Compound  Space group  System  Method  Result
Ti3MoCN  Imm2, #44  uniaxial [010] strain of -1.5%  AM05  density of states within about 0.2 eV of the Fermi level 0.531 states/eV per atom
HfTiGe2  Pmma  -3.6% uniaxial strain along [001], other dimensions held  DFT-PBE  density of states within about 0.2 eV of the Fermi level 0.477 states/eV per atom
TiSi  Cmmm, #65  +1.5% equibiaxial strain in (001)  DFT (LDA)  density of states within about 0.2 eV of the Fermi level 0.581 states/eV per atom; energy relative to the unstrained cell 3.673 meV/atom; mean in-plane stress, positive in tension 3.002 GPa
TiBi2AlO6  R-3  -1.2% biaxial strain in the (0001) plane  DFT-PBEsol  density of states within about 0.2 eV of the Fermi level 0.350 states/eV per atom; energy relative to the unstrained cell 3.417 meV/atom; mean in-plane stress, positive in tension -3.935 GPa